Calculated properties

Fe$_2$Na$_4$O$_5$ (P2$_1$/c, monoclinic) was studied in HSE06, where its theoretical band gap E$_g$ equals 3.71 eV.
Within r2SCAN, Mn$_5$V$_3$Hf$_4$ (Amm2, orthorhombic) is found to have a normalized volume derivative of the magnetic moment, (V/M)(dM/dV) of 2.21 and a hydrostatic bulk modulus of 109 GPa.
PdY$_6$Se$_3$S$_2$ (C2/m, monoclinic) was studied in r2SCAN, where its resistivity–mean free path product along the worst axis equals 47.2 ×10⁻¹⁶ Ω m².
Ta$_2$MgRa$_3$O$_9$ (P$\bar{3}$m1, trigonal) was studied in r2SCAN, where its mean Bader charge on radium atoms equals 1.62 e, its mean Bader charge on magnesium atoms equals 1.77 e, its mean Bader charge on tantalum atoms equals 2.94 e and its mean Bader charge on oxygen atoms equals -1.39 e.
Co$_5$Ge$_3$ (C2/c, monoclinic) was studied in r2SCAN, where its N(E$_F$) equals 0.36 per eV per atom.
PtLa$_7$Br$_{12}$ (R$\bar{3}$, rhombohedral) was studied in r2SCAN+rVV10, where its density of states at the Fermi level with spin-orbit coupling equals 0.26 per eV per atom.
Within r2SCAN, the 119Sn Mössbauer effect in Sn$_2$Pd$_4$YLa (R$\bar{3}$m, rhombohedral) is found to have a δ(Sn) relative to CaSnO$_3$ or SnO$_2$ of 1.62 mm/s, a QS(Sn) of -1.04 mm/s, a principal EFG component V$_{zz}$ at the Sn site of 12.6 ×10²¹ V/m² and a Sn quadrupolar asymmetry parameter η$_Q$ of 0.00.
Within r2SCAN, In$_5$AgSr$_6$ (Cmmm, orthorhombic) is found to have an average volume per atom of 32.8 Å3/atom.
Zn$_5$Ni$_6$Mg (Immm, orthorhombic) was studied in r2SCAN, where its N(E$_F$) equals 0.28 per eV per atom.
RuCaGe$_3$ (I4mm, tetragonal) was studied in r2SCAN, where its unscreened free-carrier plasma energy ħω_p equals 4.25 eV, its lowest of the three principal unscreened plasma energies equals 4.01 eV, its lowest plasmon energy equals 16.74 eV, its plasmonic figure of merit −ε′/ε″ at 633 nm equals 0.39, its solar energy absorption of an opaque layer equals 40 % and its luminous transmittance of a 10 nm thick film equals 29 %.
Within r2SCAN+rVV10, Th$_5$GaSe$_4$ (I4/m, tetragonal) is found to have a Drude plasma energy ħΩ_p of 3.76 eV, a v$_F$,rms of 4.94 ×10⁵ m/s, a product of resistivity and mean free path of 18.3 ×10⁻¹⁶ Ω m², a lowest Drude plasma frequency of 3.13 eV, a maximum plasma energy ħω_p of 4.78 eV and a ρλ product along the best axis of 12.2 ×10⁻¹⁶ Ω m².
Sn$_5$Y$_2$ (Pmmn, orthorhombic) was studied in r2SCAN, where its width of the hyperbolic region equals 0.00 eV and its ⟨ε$_2$^inter⟩ (800–2500 nm) equals 49.